First-principles data

When cubic ZrAl3 is calculated with r2SCAN, the resistivity at 300 K is 10.0 μΩ cm. In experiments on ZrAl3 (I4/mmm), the resistivity is 17 μΩ cm (293 K).
We ran PBEsol on O3-NaScO2 (remark: doubtful) and found that its hole mass (harmonic mean over directions) is 0.963 m_e.
When TaAlRu2 (P4/mmm) is calculated with PBE, the density of states within about 0.2 eV of the Fermi level is 0.242 states/eV per atom and the mean Fermi velocity is 4.447 10⁵ m/s.
We ran PBEsol on δ-Pd2Al3 (P-3m1) and found that its elastic constant C33 is 270.2 GPa, its elastic constant C44 is 71.09 GPa, its Poisson's ratio (Hill average) is 0.283, its longitudinal speed of sound in a polycrystal is 6.188 km/s, its transverse speed of sound in a polycrystal is 3.404 km/s and its elastic Debye temperature is 450.4 K.